Calculated properties

| compound | case | method | remark | result |
|---|---|---|---|---|
| a-SiO2 (4.1 OH/nm²) | band of the rock of CH3 bonded to N (the higher in wavenumber of 2 such; 3 modes per cell) at the reacting site before the step O-H* + O-Hf(NEtMe)3* → (O)2Hf(NEtMe)2* + HNEtMe (earlier: Hf(NEtMe)4 binds at O-H and loses NEtMe as HNEtMe), lateral cell size 1.5 nm² | rev-vdW-DF2 | not checked against measurements; one small patch, and a learned potential made the glass | infrared band strength per cell for out-of-plane polarisation 18 km/mol |
| Si(001)-2×1 with adsorbed H on all spectator sites | band of the antisymmetric deformation of GeH3 bonded to Ge (4 modes per cell) at the reacting site after the step Ge2H6(g) → GeH3* + GeH3* (at the two atoms of one dimer (bare Ge and bare Ge)), lateral cell size 2.4 nm² | PBEsol | not checked against measurements; the product may have lower forms; rough, from few k-points | IR band intensity per simulation cell (sum over both field directions parallel to the surface) 220 km/mol |